DFT results

With r2SCAN+rVV10, we obtain for the tetragonal BiGeO4(112) surface (#88) a surface energy γ of 0.62 J/m^2. Calculations on the tetragonal BeInAlSiAs4(110) surface (#82) with r2SCAN+rVV10 (remark: may be polar) yield a surface energy γ of 1.00 J/m^2. Calculations on the (130) surface of ErWB4 (Pbam) with DFT-r2SCAN yield a surface energy γ of 2.99 J/m^2. Calculations on the monoclinic Cu3Ge18O32(100) surface (#8) with DFT-r2SCAN yield a surface energy γ of 0.29 J/m^2. With DFT-r2SCAN, we obtain for the monoclinic Ta2W3Si10(20-1) surface (#12) a surface energy γ of 2.43 J/m^2. Calculations on the orthorhombic Nb5V4O12(103) surface (#31) with r2SCAN+U (remark: may be polar) yield a surface energy γ of 1.66 J/m^2. Calculations on the cubic Be3MoN4(110) surface (#215) with DFT-r2SCAN yield a surface energy γ of 2.22 J/m^2. With DFT-r2SCAN, we obtain for the hexagonal LuTaP2(11-28) surface (#194) a surface energy γ of 1.73 J/m^2.